{"compound": "MgMo2Si2", "space_group": "P4/mbm", "method": "r2SCAN", "remark": "metallic, and in good metals electrons carry most of the heat", "K/G": 1.51, "vl [km s⁻¹]": 7.48, "transverse sound velocity [km s⁻¹]": 4.44, "average speed of sound [km s⁻¹]": 4.92, "Debye temperature (ΘD) [K]": 600, "minimum lattice contribution to the thermal conductivity [W m-1 K-1]": 1.5}
{"compound": "C11H11BrN2O2S", "space_group": "P-1, no. 2", "method": "HSE06", "calculated Eg (direct) [eV]": 3.80, "bandgap calculated with spin–orbit coupling (SOC) [eV]": 3.80}
{"compound": "ordered NbTe0.5S1.5", "space_group": "Pm, no. 6", "method": "r²SCAN+rVV10", "stiffness coefficient c44 [GPa]": 11.2, "stiffness coefficient c55 [GPa]": 12.2, "stiffness coefficient c66 [GPa]": 55.5, "stiffness coefficient c15 [GPa]": 3.2, "stiffness coefficient c25 [GPa]": -1.9, "stiffness coefficient c35 [GPa]": 0.6}
{"compound": "K2TiPoS2", "space_group": "Cmcm", "method": "r²SCAN+rVV10", "hole effective mass along the b axis [m_e]": 0.33, "c-axis hole effective mass [m_e]": 0.83, "a-axis hole mass mh,a [m_e]": 4.5}
{"compound": "CoPd12Pt3", "space_group": "P4/mmm, no. 123", "method": "r2SCAN", "Co–Pd nearest-neighbor distance [angstrom]": 2.69, "distance between nearest palladium atoms [angstrom]": 2.69, "Pd–Pt nearest-neighbor distance [angstrom]": 2.76}
{"compound": "Sr3SiH2", "space_group": "Cmcm, no. 63", "method": "r²SCAN+rVV10 shifted to the HSE06 gap", "zero-frequency electronic refractive index": 3.20, "optical permittivity ε_opt": 10.2, "n at 589 nm": 3.46, "long-wavelength refractive-index anisotropy": 0.165, "589 nm birefringence": 1.763, "optical absorption edge at 1 μm⁻¹ (direct transitions only) [eV]": 0.92}
{"compound": "C14 ScFe2", "method": "r2SCAN", "small-sphere absorption in water over the 400–700 nm range [μm²/μm³]": 15, "small-sphere absorption in water over the 700–1350 nm range [μm²/μm³]": 4.6}
{"compound": "CaTcO4", "space_group": "I4_1/a, no. 88", "method": "r2SCAN", "energy offset ΔE to the next same-spin valence band [eV]": 2.55}
{"compound": "LiCeTiO4", "space_group": "P4/nmm, no. 129", "method": "r²SCAN+U", "effective density of states in the valence band at 300 K [cm⁻³]": 1.2e+20, "energy offset ΔE to the next same-spin valence band [eV]": 0.04, "splitting between the highest spin-up and highest spin-down valence states [eV]": 2.94}
{"compound": "MoRh2Pt", "space_group": "Amm2", "method": "r2SCAN", "calculated energy band gap [eV]": 0.00}
{"compound": "chopinite Mg3(PO4)2", "space_group": "P2_1/c, no. 14", "method": "r2SCAN", "Vzz(P) [×10²¹ V/m²]": 1.71, "asymmetry parameter of the electric field gradient at P": 0.69}
{"compound": "Zr2ZnAl2", "space_group": "C2/m, no. 12", "method": "r2SCAN", "interband part of Im ε(ω) at a photon energy of 0.5 eV": 58, "interband part of Im ε(ω) at a photon energy of 0.75 eV": 34, "interband part of Im ε(ω) at a photon energy of 1 eV": 29, "interband part of Im ε(ω) at a photon energy of 1.25 eV": 24, "interband part of Im ε(ω) at a photon energy of 1.5 eV": 22, "interband part of Im ε(ω) at a photon energy of 2 eV": 17}
{"compound": "Ca3Au8Al3", "space_group": "C2/m", "method": "r2SCAN", "partial DOS of Ca 3d states at EF per eV and Ca atom": 0.36, "partial DOS of Au 5d states at EF per eV and Au atom": 0.075, "partial DOS of Al 3p states at EF per eV and Al atom": 0.56}
{"compound": "La4PdGe3", "space_group": "Pmm2, no. 25", "method": "r2SCAN", "average Bader volume per La atom [Å3]": 25.2, "average Bader volume per Pd atom [Å3]": 28.9, "average Bader volume per Ge atom [Å3]": 28.8}
{"compound": "C20H13ClS", "space_group": "P-1, no. 2", "method": "r²SCAN+rVV10", "rate of change of the band gap with pressure [meV/GPa]": -104, "calculated band-gap deformation potential dE_g/d ln V [eV]": 1.12, "calculated dE_g^dir/d ln V [eV]": 1.24, "B [GPa]": 10.9}
{"compound": "ordered V2In0.5Al0.5", "space_group": "P4/mmm, no. 123", "method": "r2SCAN", "Vzz(In) [×10²¹ V/m²]": -9.62, "asymmetry parameter of the electric field gradient at In": 0.00, "In quadrupolar coupling magnitude [MHz]": 180, "highest ν_NQR(In) [MHz]": 29.9, "Vzz(Al) [×10²¹ V/m²]": -2.33, "asymmetry parameter of the electric field gradient at Al": 0.00}
{"compound": "PbBiNpO6", "space_group": "P4_2nm, no. 102", "method": "r2SCAN", "energy separation ΔE to the next valence band [eV]": 0.02}
{"compound": "K3InU3S8", "space_group": "R-3m", "method": "r²SCAN+rVV10", "DOS at EF with SOC [per eV per atom]": 0.24}
{"compound": "CuBrCl4", "space_group": "C2/c, no. 15", "method": "r²SCAN+rVV10", "formation energy per atom [eV atom⁻¹]": -0.41}
{"compound": "CuPSe3", "space_group": "R-3, no. 148", "method": "r²SCAN+rVV10", "formation energy per atom [eV atom⁻¹]": -0.13}
{"compound": "Ir3In7", "space_group": "Im-3m, no. 229", "method": "r2SCAN", "reflectance at 450 nm [%]": 44, "reflectance at 550 nm [%]": 37, "reflectance at 633 nm [%]": 39, "reflectance at 650 nm [%]": 38}
{"compound": "Cs3Sc3ZrS8", "space_group": "R-3m", "method": "r²SCAN+rVV10", "distance to the convex hull [meV/atom]": 10, "cohesive energy Ec [eV atom⁻¹]": 5.05, "density ρ [g cm⁻³]": 3.65}
{"compound": "MnC6O6N2H6S2F6", "space_group": "P-1", "method": "r²SCAN+U+rVV10 shifted to the HSE06 gap", "optical absorption edge at 1 μm⁻¹ (direct transitions only) [eV]": 6.52, "calculated optical absorption onset relative to Eg [eV]": 0.75, "optical absorption edge at 10 μm⁻¹ (direct transitions only) [eV]": 6.67, "direct contribution to the absorption coefficient at 589 nm [per μm]": 0.00, "ideal PCE at 0.5 μm absorber thickness (direct transitions only) [%]": 0.0}
{"compound": "K2EuI4", "space_group": "Pbam, no. 55", "method": "r²SCAN+rVV10", "formation energy per atom [eV atom⁻¹]": -1.76}
{"compound": "SrPtZn2", "space_group": "Pnma, no. 62", "method": "r2SCAN", "Drude plasma frequency [eV]": 3.05, "root mean square (RMS) electron velocity on the Fermi surface [×10⁵ m/s]": 4.57, "λ × ρ0 [×10⁻¹⁶ Ω m²]": 25.5, "minimum plasma frequency [eV]": 2.67, "maximum plasma energy ħω_p [eV]": 3.58, "ρλ along the most favorable axis [×10⁻¹⁶ Ω m²]": 18.8}
{"compound": "Hf6ZrAl", "space_group": "Amm2, no. 38", "method": "r2SCAN", "interband part of Im ε(ω) at a photon energy of 0.5 eV": 86, "interband part of Im ε(ω) at a photon energy of 0.75 eV": 70, "interband part of Im ε(ω) at a photon energy of 1 eV": 51, "interband part of Im ε(ω) at a photon energy of 1.25 eV": 36, "interband part of Im ε(ω) at a photon energy of 1.5 eV": 29, "interband part of Im ε(ω) at a photon energy of 2 eV": 23}
{"compound": "TiPd8", "space_group": "I4/mmm, no. 139", "method": "r2SCAN", "remark": "metallic, and in good metals electrons carry most of the heat", "K/G": 3.14, "vl [km s⁻¹]": 4.91, "transverse sound velocity [km s⁻¹]": 2.32, "average speed of sound [km s⁻¹]": 2.61, "Debye temperature (ΘD) [K]": 316, "minimum lattice contribution to the thermal conductivity [W m-1 K-1]": 0.88}
{"compound": "Sc3Ru", "space_group": "Cmcm, no. 63", "method": "r2SCAN", "Vzz(Ru) [×10²¹ V/m²]": 4.14, "asymmetry parameter of the electric field gradient at Ru": 0.41, "Ru quadrupolar coupling magnitude [MHz]": 46.0, "highest ν_NQR(Ru) [MHz]": 13.4}
{"compound": "Hf4NbSn3", "space_group": "I4/mcm", "system": "119Sn Mössbauer spectrum", "method": "r2SCAN", "site-averaged isomer shift δIS (CaSnO3 or SnO2 reference) [mm/s]": 1.56}
{"compound": "Nd2Ru2O7", "space_group": "Fd-3m, no. 227", "method": "r2SCAN", "shear modulus G [GPa]": 86.0, "tensile modulus [GPa]": 226, "Poisson's ratio (μ)": 0.31, "density ρ [g cm⁻³]": 7.16, "B [GPa]": 201, "universal anisotropy index A^U": 0.02}
{"compound": "BaNiCr2O8", "space_group": "R-3, no. 148", "method": "r²SCAN+U", "electron density-of-states effective mass [m_e]": 15, "CB effective density of states at 300 K [cm⁻³]": 1.4e+21, "energy of the next same-spin conduction band above the lowest conduction band [eV]": 0.00, "ΔE from CBM to opposite-spin CBM [eV]": 0.03, "effective mass (holes) [m_e]": 4.0, "valence band DOS mass [m_e]": 8.8}
{"compound": "Y3In5O12", "space_group": "Ia-3d, no. 230", "method": "r2SCAN", "In–O nearest-neighbor distance [angstrom]": 2.03, "Y–O nearest-neighbor distance [angstrom]": 2.43}